First-principles data

- wurtzite GaN (P6₃mc, hexagonal), Ca on the Ga site complexed with F in an interstitial position, charge -1, spin 1/2, about C1 symmetry, nucleus: Ga with 4 N at 1.95 to 2.04 Å and 1 F at 2.00 Å, 2.04 Å from the atom with the most spin: DD-PBE0 on HSE06 geometries (remark: the isotropic part lacks core polarization) isotropic hf interaction constant a of ⁶⁹Ga -51.9 MHz, Ga-69 dipolar hyperfine constant A_dip (A∥ = A_iso + 2A_dip) -1.30 MHz